Calculated properties

When CH2C(C)CH2(ads) → CH2C(C)CH(ads) + H(ads) on Al-terminated D023-ZrAl3(110) is calculated with optB88-vdW//rev-vdW-DF2 (remark: not checked against measurements), the ΔE_rxn (species adsorbed separately) is 0.12 eV.